amorphous InGaZnO4, O atom (bonded to 1 In and 2 Ga; 2.31 Å from the defect) at an O vacancy with one H 2.4 Å away (charge -1; as H on metal; the missing O was bonded to 3 In and 1 Ga; the metals nearest to the vacant site are Ga at 1.4 Å, In at 1.9 Å, In at 2.1 Å, In at 2.5 Å and Ga at 3.4 Å)
functional: LAK on r²SCAN geometries
remark: such values missed their lab check; a learned potential made the glass; it may ionize in a larger cell; metals trap two of the electrons, and in HSE06 such forms are almost never as stable as charge +1
¹⁷O quadrupole coupling C_Q (eQV_zz/h): 5.80 MHz

amorphous phase of In-Ga-Zn-O with 2:3:1 cation stoichiometry, O atom (bonded to 3 In and 1 Ga; 3.87 Å from the defect) at interstitial H (charge +1; as a hydroxyl; nearest metals Ga at 2.5 Å, In at 2.6 Å, In at 2.6 Å, In at 2.8 Å and Zn at 3.2 Å)
functional: DFT (r2SCAN)
remark: such values missed their lab check; a learned potential made the glass; includes a lasting rearrangement of the glass
¹⁷O quadrupole coupling C_Q (eQV_zz/h): -0.90 MHz
EFG asymmetry parameter η: 0.60

ordered Hf0.5Zr0.5O2 (Pc, monoclinic), Al–W complex (Al_Hf–W_Hf), alloy with ordered site occupancies, energetically preferred defect structure taken separately for each charge
functional: DD-r²SCAN
remark: not checked against measurements
lowest eigenvalue of the elastic dipole tensor in charge state +1, with the Fermi level at the VBM (positive for lattice expansion): -18.5 eV
elastic dipole tensor, middle principal component, q = +1, EF at VBM, positive if the defect expands the lattice: -15.3 eV
largest principal value of the elastic dipole tensor in charge state +1 with the Fermi level at the VBM (positive for lattice expansion): -1.2 eV

aqueous-phase oxidation of SiH(OH)2-GeH3 (a model cluster for SiGe) with H2SO5 at the Si-Ge bond, 3 more explicit waters, c(etchant) = 1 mol/L, etchant preassembled, oxidation in multiple steps
functional: r²SCAN-D4/SMD//B3LYP-D4
remark: this method missed its lab check; the change with temperature is unreliable; ωB97M-V's barriers for Ge and SiGe are far above those from measured etch rates
log10 of the reaction rate per bond in 1/s from the Eyring equation at 80 °C with the preassociated etchant complex at 1 M: 4.5
log10 of the reaction rate per bond in 1/s from the Eyring equation at 130 °C with the preassociated etchant complex at 1 M: 4.6

initially clean Cu(111) with 6.1 O atoms added per nm², recoil ejection of Cu from the surface, surface-normal outward recoil, Cu with 9 Cu-Cu / 1 Cu-O bonds to the surface, 1.13 Å below the topmost atom, lateral cell 0.66 nm², 0 K
functional: r²SCAN+rVV10 on r²SCAN geometries
remark: the same calculation in r2SCAN missed its lab check on differences between elements' cohesive energies
energy cost of removing a neutral copper atom with all atomic positions fixed: 5.42 eV

a-Ga2O3, O atom (neighbours Ga at 1.91 Å (which has 4 O), Ga at 1.93 Å (5 O), Ga at 2.24 Å (5 O), Ga at 2.27 Å (5 O); 1.55 Å from the defect) at an O vacancy (charge +2; the missing O was bonded to 3 Ga; nearest metals Ga at 1.7 Å, Ga at 2.0 Å, Ga at 2.8 Å, Ga at 3.3 Å and Ga at 3.3 Å)
functional: r²SCAN with half a core hole
remark: such values missed their lab check; a learned potential made the glass; includes a lasting rearrangement of the glass
O K-edge XANES onset shift (same atom, with defect minus without): -0.79 eV
ΔE_centroid (O K-edge XAS, relative to the same atom without the defect): -1.09 eV

amorphous indium-gallium oxide (2:1 In:Ga), O atom (neighbours Ga at 1.87 Å (which has 4 O), Ga at 1.91 Å (4 O), In at 2.33 Å (6 O), In at 2.37 Å (7 O); 3.96 Å from the defect) at an O vacancy (charge 0; the missing O was bonded to 3 In and 1 Ga; nearest metals In at 2.0 Å, In at 2.1 Å, In at 2.1 Å, Ga at 2.3 Å and Ga at 4.0 Å), 1 eV line broadening, absolute energy scale set by the measured peak of ZnO
functional: r²SCAN with a full core hole
remark: not checked against measurements; a learned potential made the glass; it may ionize in a larger cell
oxygen K-edge photoabsorption cross section at peak 1 of 4: 1.08 Mb
O K-edge absorption cross section at the 2nd of 4 peaks: 1.09 Mb
O K-edge XAS peak height (absolute cross section, 3rd of 4 peaks): 0.52 Mb
O K-edge absorption cross section at the 4th of 4 peaks: 0.47 Mb

reaction of SiI2(OCH3)2 with HI to form SiI3OCH3 and CH3OH in the gas phase
functional: r²SCAN-D4//ωB97X-D3(BJ)
remark: the same calculation in ωB97M-V missed its lab check on activation energies
enthalpy of activation at 298 K (singlet pathway, from separated reactants): 82.0 kJ/mol